Simulation summary

1. TiV₂WN₂ in #44, (100) slab, d_slab = 3.9 Å: HSE06 calculated band-gap energy 0.0 eV
2. CaSc₄Zn₅ in #123, (110) slab, d_slab = 7.1 Å: PET-OMAD-S (machine-learned potential) specific surface energy 1.1 J m⁻²